Computed values

HSE06 run on MnYCsBr6 (space group P312), (11-20) surface, 10.5 Å film finished: CBM depth below vacuum = 2.5 eV
WC run on ZrZn2F8 (space group C2/m), (001) surface, 12.8 Å film finished: CBM depth below vacuum = 3.3 eV
r2SCAN run on CoKCl3, (10-10)-oriented film, about 12 Å thick (on the ordered crystal's own axes), with Cs for the outermost K finished: CBM depth below vacuum = 3.4 eV
LDA run on ordered W0.5Mo0.5S2 (space group Cmm2), free-standing 2D crystal, 3 layers finished: CBM depth below vacuum = 4.4 eV
r²SCAN+D3(BJ)-ATM run on Al2GaP3 (space group P31m), (10-10) surface, 11.6 Å film finished: CBM depth below vacuum = 3.8 eV
r2SCAN run on NiYF5 (space group C2/c), (100) surface, 8.1 Å film (remark: not the ground state) finished: CBM depth below vacuum = 4.9 eV
BEEF-vdW run on In2S (space group P31m), (10-10) surface, 11.4 Å film finished: CBM depth below vacuum = 4.2 eV
N12 run on ordered In0.5Al0.5Sb0.5As0.5 (space group P3m1), (11-20) surface, 17.3 Å film finished: CBM depth below vacuum = 4.0 eV
HISS+SOC run on Bi2CaO4 (space group Fdd2), (010) surface, 8.9 Å film finished: CBM depth below vacuum = 2.5 eV
r2SCAN run on ordered CdS0.75Se0.25 (space group C2/m), (010) surface, 3.9 Å film finished: CBM depth below vacuum = 4.2 eV
r²SCAN+rVV10 run on Al2Mg2S3Te2 (space group P-3m1), free-standing 2D crystal, 2 layers finished: CBM depth below vacuum = 2.9 eV
r2SCAN run on TiMnO4 (space group P2/c), (001) surface, 4.9 Å film (remark: not the ground state) finished: CBM depth below vacuum = 5.9 eV